Calculated properties

formula, space group, functional, remark, ΔE_mix vs. R-3c LaGaO3 and R-3c LaInO3 [meV atom⁻¹]
La2InGaO6, R-3, r²SCAN, doubtful: the cell and its end members may not have kept one structure, 11.49